Simulation summary

## PuLiCsBr6 (No. 163)
r2SCAN+rVV10 results
magnetic moment at the Pu site: 4.01 μB
magnetic moment at the Br site: -0.03 μB

## Ni6Fe3Ge (No. 11)
r²SCAN results
DOS at the Fermi level: 0.62 per eV per atom

## NbTi5C6 (No. 12)
r²SCAN results
Re ε_r at 633 nm wavelength: 10
ε_2 at 633 nm: 18

## EuNaAs2O7 (No. 5)
HSE results
calculated smallest valence-to-conduction band separation at the same k-point: 3.85 eV

## Au2CoSc3 (No. 123)
r²SCAN results
bulk modulus B: 110 GPa

## C11H15N5S (No. 2)
r2SCAN+rVV10 results
45 component of the elastic stiffness tensor in Voigt notation: 1.1 GPa
46 component of the elastic stiffness tensor in Voigt notation: -1.1 GPa
56 component of the elastic stiffness tensor in Voigt notation: 0.9 GPa

## Zr23S32 (No. 1)
r²SCAN results
DOS at the Fermi level: 0.29 per eV per atom

## SbNSe (No. 14)
r2SCAN+rVV10 results
hole DOS effective mass: 2.6 m_0
hole effective density of states (Nv) at 300 K: 1.1e+20 cm^-3
ΔE(VB1–VB2): 0.00 eV

## In5AuSe8 (No. 216)
r2SCAN+rVV10 results
remark: metallic, and in good metals electrons carry most of the heat
Pugh ratio (K/G): 4.18
P-wave velocity V_P: 3.68 km/s
transverse sound velocity: 1.57 km/s
v_m: 1.77 km/s
Debye temperature: 178 K
κ_min: 0.43 W/mK

## Ga2Pd5La (No. 71)
r²SCAN results
Bader volume averaged over La sites: 21.8 Å³
Bader volume averaged over Pd sites: 18.7 Å³
Bader volume averaged over Ga sites: 13.2 Å³

## NiVP2 (No. 62)
r²SCAN results
N_3d(E_F) of V in states/(eV·V atom): 0.62
N_3d(E_F) of Ni in states/(eV·Ni atom): 0.30
N_3p(E_F) of P in states/(eV·P atom): 0.14

## Fe3Co2 (I4/mmm)
r²SCAN results
ħω_p: 6.52 eV
root mean square (RMS) electron velocity on the Fermi surface: 7.60 ×10⁵ m/s
ρ·λ: 10.6 ×10⁻¹⁶ Ω m²
minimum plasma frequency: 6.51 eV
maximum Drude plasma frequency: 6.55 eV
resistivity scaling figure of merit ρλ for the best axis: 10.1 ×10⁻¹⁶ Ω m²

## CsRbNpCl6 (P-31c)
r2SCAN+rVV10 results
calculated smallest valence-to-conduction band separation at the same k-point: 1.85 eV
calculated electronic band gap E_g with SOC included: 1.59 eV

## Cu2Ni9Cr (No. 123)
r²SCAN results
ρ × λ (worst axis): 15.1 ×10⁻¹⁶ Ω m²
spin polarization of the current: -5 %

## CuSmSrS3 (No. 62)
r2SCAN shifted to the HSE06 gap results
refractive index extrapolated to infinite wavelength: 2.43
ε_∞: 5.88
n(589 nm): 2.58
birefringence in the long-wavelength limit: 0.087
birefringence Δn at 589 nm: 0.093
lowest photon energy with direct absorption coefficient α_dir ≥ 1 μm⁻¹: 2.72 eV

## AuAgSe4 (No. 11)
r2SCAN+rVV10 results
Re ε_r at 633 nm wavelength: 14
ε_2 at 633 nm: 14